Task: estimate the SG4 result for the (001) face of intermetallic Cu₅Zn₆ (space group Immm, #71) (11.3 Å slab) (remark: doubtful: it includes the strain energy of another functional's geometry).
Answer: surface energy 1.41 J/m²

Task: estimate the r2SCAN meta-GGA result for the (001) face of cobalt platinum silicide CoPtSi₂ (space group P2₁, #4) (4.7 Å slab).
Answer: surface energy 0.79 J/m²

Q: What does DFT (PBEsol) give for the (100) face of gallium germanide Ga₅Ge (space group Cmmm, #65) (11.7 Å slab)?
A: The surface energy is 0.53 J/m².

Task: estimate the HSE06 hybrid DFT result for the (001) surface of MgCu4P2 (space group P42/mnm) (9.3 Å film) (remark: doubtful: it includes the strain energy of another functional's geometry).
Answer: surface energy 0.89 J/m²

Q: What does HSE06 hybrid DFT give for the (010) face of aluminum vanadium oxide Al₂VO₅ (space group Cmcm, #63) (9.3 Å slab) (remark: doubtful: it includes the strain energy of another functional's geometry)?
A: The surface energy is 1.32 J/m².

Q: What does HSE06 hybrid DFT give for the (010) face of rubidium lithium vanadium sulfide Rb₂LiVS₄ (space group Fddd, #70) (9.8 Å slab)?
A: The surface energy is 0.23 J/m².

Task: estimate the DFT-LDA result for the (110) face of intermetallic Mg₃Au₂Zn₂ (space group Cmmm, #65) (11.9 Å slab) (remark: doubtful: it includes the strain energy of another functional's geometry).
Answer: surface energy 1.26 J/m²

Task: estimate the r2SCAN meta-GGA result for the (112̄0) face of ordered Mg₀.₅Cd₀.₅Se (space group R3̄m, #166) (7.9 Å slab).
Answer: surface energy 0.62 J/m²

Q: What does DFT (PBEsol) give for the (110) face of Pb₂Sn₂S₃Se (space group P4mm, #99) (14.7 Å slab)?
A: The surface energy is 0.25 J/m².

Q: What does DFT (PBEsol) give for the (101̄1) face of intermetallic Pd₂Ni₃ (space group R3̄m, #166) (9.0 Å slab)?
A: The surface energy is 2.06 J/m².

Task: estimate the r2SCAN meta-GGA result for the (100) face of HfSnSe₂Te₂ (space group C2/m, #12) (12.4 Å slab) (remark: doubtful: it includes the strain energy of another functional's geometry).
Answer: surface energy -0.04 J/m²

Task: estimate the r2SCAN+D4 result for the (001) face of Rb₂K₂OBr₂ (space group I4/mmm, #139) (8.6 Å slab).
Answer: surface energy 0.11 J/m²

Task: estimate the vdW-DF2 result for the (100) face of iron platinum (space group C2/m, #12) (17.3 Å slab) (remark: doubtful: it includes the strain energy of another functional's geometry).
Answer: surface energy 1.30 J/m²

Q: What does HSE06 hybrid DFT give for the (010) face of intermetallic Mg₂Ag₃In (space group Cmmm, #65) (13.9 Å slab) (remark: doubtful: it includes the strain energy of another functional's geometry)?
A: The surface energy is 0.70 J/m².

Task: estimate the HSE06 hybrid DFT result for the (11-20) surface of Ni3N (space group P6322) (9.1 Å film) (remark: doubtful: it includes the strain energy of another functional's geometry).
Answer: surface energy 1.89 J/m²

Task: estimate the DFT-LDA result for the (010) face of yttrium iridium silicide YIrSi (space group Pnma, #62) (8.4 Å slab) (remark: doubtful: it includes the strain energy of another functional's geometry).
Answer: surface energy 2.08 J/m²